Simulation summary

| compound | symmetry | case | functional | formation energy [eV per atom] |
|---|---|---|---|---|
| Hf2Ta4B13 | Cmmm | spin polarisation off | r²SCAN | -0.71 |